formula, system, method, result
gas-phase oxidative addition Ru(chd)(CO)2 + H2S → RuH(chd)(SH)(CO)2, "chd: 1,3-cyclohexadiene", ωB97X-D3(BJ), Hirshfeld charge of Ru in the first reactant 0.30 e; separation between the S and H atoms of the second reactant's reacting bond 1.34 Å; Mayer bond order of the reacting S-H bond in the second reactant 0.99; S Hirshfeld charge (reactant 2) -0.13 e
oxidative addition Ru(CH2CHCHCH2)(CO)2(g) + CH3CH2I(g) → Ru(CH2CHCHCH2)(C2H5)I(CO)2(g), -, ωB97X-D3(BJ), Hirshfeld charge of Ru in the first reactant 0.31 e; separation between the C and I atoms of the second reactant's reacting bond 2.13 Å; Mayer bond order of the reacting C-I bond in the second reactant 1.03; partial atomic charge (Hirshfeld) on the reacting carbon of the second reactant -0.08 e